According to RPBE, Cu₇Co₂Fe₃ in P4̄m2 (under 4 GPa) has a density of states within about 0.4 eV of the Fermi energy of 0.871 states/eV per atom, a spin polarisation near the Fermi level of -63.00 % and a maximum spin magnetic moment on a single atom of 2.635 μB.
At the optB88-vdW level, germanium monosulfide in P6₃/mmc shows a density of states within about 0.4 eV of the Fermi energy of 0.103 states/eV per atom.
According to DFT-LDA, PtCo₂RuSi₈ in Pmmm has a density of states within about 0.4 eV of the Fermi energy of 0.337 states/eV per atom.
At the DFT (PBEsol) level, Fe₃C₄ in Fd3̄m shows a density of states within about 0.4 eV of the Fermi energy of 0.834 states/eV per atom, a spin polarisation near the Fermi level of 18.42 % and a maximum spin magnetic moment on a single atom of 1.316 μB.